Simulation summary

We ran HSEsol on a (0 1 0)-oriented surface of orthorhombic Al1 B2 Co1 Mn1 (No. 38) (thickness t = 10.1 Å) and found that its vacuum work function is 4.92 eV.

We ran GAM on a (1 0 0)-oriented surface of monoclinic Ir1 La3 Pt2 (No. 12) (thickness t = 20.6 Å) (remark: doubtful: it includes the strain energy of another functional's geometry) and found that its surface energy σ is 0.70 J m⁻².

We ran r2SCAN on a (0 1 0)-oriented surface of orthorhombic Bi1 Sc1 Zr2 (No. 63) (thickness t = 10.4 Å) and found that its surface energy σ is 0.74 J m⁻².

When MgY2Te4 (C2/m) is calculated with r2SCAN, the formation energy is -1.50 eV per atom.

When a (0 1 0)-oriented surface of orthorhombic Al1 In2 Sb3 (No. 44) (thickness t = 13.5 Å) is calculated with vdW-DF3-opt2, the valence band maximum below the vacuum level is 4.75 eV.

When sulfur replacing carbon (site 2 of 3) in rhombohedral C5 N3 Zr8 (No. 166) (on 1 of 10 sublattice sites) is calculated with HSE06, the density of electronic states g(E) within roughly 0.4 eV on either side of the Fermi level is 0.215 states/eV per atom.

We ran HSE06 on a neutral indium-on-aluminum antisite defect (site 2 of 4) in monoclinic Al2 In2 N3 P1 (No. 6) (32-site supercell) and found that its theoretical HOMO-LUMO gap is 0.067 eV.

When tetragonal Al1 Ba1 In1 Te4 (No. 125) is calculated with PET-MAD-S 1.6+D3(BJ) (machine-learned potential), the stiffness matrix element C44 is 13.35 GPa, the ν_VRH is 0.261, the v_L (polycrystal) is 2.864 km s⁻¹, the transverse wave speed c_T in a polycrystalline solid is 1.628 km s⁻¹ and the Debye characteristic temperature from elastic data is 161.9 K.